Calculated properties

* Ca2MgTaO5F (010) (Pc), against: SiC: band alignment (HSE06, as a correction to r2SCAN) (remark: a learned potential puts a cut that couldn't be used 0.12 J/m² lower) CBO with respect to cubic SiC (HSE06) 2.54 eV, HSE06 VBO for holes coming from cubic SiC 1.53 eV, minimum band offset relative to cubic SiC at the most stable surface (HSE06) 1.53 eV
* Sr(IO3)2 (Pa-3), (111) surface, against: SiC: band alignment (HSE06, as a correction to r2SCAN) (remark: about 2.1 eV more on a face of like energy) CBO with respect to cubic SiC (HSE06) 2.31 eV